Calculated properties

| Formula | Space group | System | Method | Energy of formation [eV per atom] | expt. |
|---|---|---|---|---|---|
| cubic CsTaO$_3$ | Pm-3m | - | r2SCAN meta-GGA | -2.62 | - |
| triclinic BaGa$_2$GeSe$_6$ | P1 | - | r2SCAN meta-GGA | -0.99 | - |
| half-Heusler LuNiBi | F-43m | - | r²SCAN+rVV10 | -0.71 | - |
| rhombohedral Ba$_3$(CN$_2$)Cl$_4$ | R-3m | - | r²SCAN+rVV10 | -2.12 | - |
| rock salt PbSe | - | - | r²SCAN+rVV10 | -0.67 | formation enthalpy = -102.9 kJ/mol, or -0.5332 eV/atom (298 K) |
| hexagonal Lu$_4$PbC$_2$Sb | P6$_3$/mmc | - | r²SCAN+rVV10 | -0.78 | - |
| Ca3PtO4 | Immm | - | r²SCAN+rVV10 | -2.60 | - |
| trigonal CuZr$_3$Te$_6$ | P-31m | spin polarization neglected | r2SCAN meta-GGA | -0.90 | - |
| tetragonal Hf$_2$GeAs$_3$ | P-4m2 | - | r2SCAN meta-GGA | -0.79 | - |
| cubic CaMgNiH$_4$ | P2$_1$3 | - | r²SCAN+rVV10 | -0.48 | - |
| Ruddlesden-Popper Ba$_2$SnO$_4$ | - | - | r²SCAN+rVV10 | -2.70 | - |
| monoclinic Na$_2$BeB$_2$O$_5$ | C2 | - | r2SCAN meta-GGA | -2.50 | - |
| monoclinic RbIn(CO$_3$)$_2$ | C2/c | - | HSE06 hybrid DFT | -1.63 | - |
| orthorhombic La$_2$Rh$_3$ | Cmce | - | r2SCAN meta-GGA | -0.68 | - |
| perovskite LaWN$_3$ | - | - | r2SCAN meta-GGA | -1.22 | - |
| KNaSb2S4 | P-1 | - | r²SCAN+rVV10 | -0.84 | - |
| orthorhombic SrCaSn | Pnma | - | r2SCAN meta-GGA | -0.81 | - |
| hexagonal Hf$_2$S | P6$_3$/mmc | - | r2SCAN meta-GGA | -1.05 | - |
| KNa2SbS4 | I-42m | - | r²SCAN+rVV10 | -0.99 | - |
| orthorhombic LiNiH$_3$ | Cmmm | - | r2SCAN meta-GGA | -0.03 | - |
| orthorhombic NaIn$_2$AlTe$_4$ | I222 | - | r²SCAN+rVV10 | -0.59 | - |
| tetragonal LaRhSiH | P4/nmm | - | r2SCAN meta-GGA | -1.00 | - |
| Rb2Au2Cd | C2/c | - | r2SCAN meta-GGA | -0.27 | - |
| CuHgAlSe3 | Cm | - | HSE06 hybrid DFT | -0.63 | - |
| rhombohedral Au$_5$Ga$_4$Sb$_3$ | R-3m | - | DFT (PBEsol) | -0.13 | - |
| cubic SiP$_2$ | - | - | r2SCAN meta-GGA | -0.14 | - |
| tetragonal BaBi | P4/mmm | - | r²SCAN+rVV10 | -1.04 | - |
| tetragonal KBr$_2$Cl | P4/nmm | - | r²SCAN+rVV10 | -1.12 | - |
| YP8I3 | P-1 | - | r²SCAN+rVV10 | -0.50 | - |
| HgSi6O12 | R-3 | - | r2SCAN meta-GGA | -2.83 | - |
| tetragonal LiMnBi | P4/nmm | - | r²SCAN+rVV10 | -0.29 | - |
| tetragonal TaW$_2$H$_8$ | P4/mmm | - | r2SCAN meta-GGA | 0.12 | - |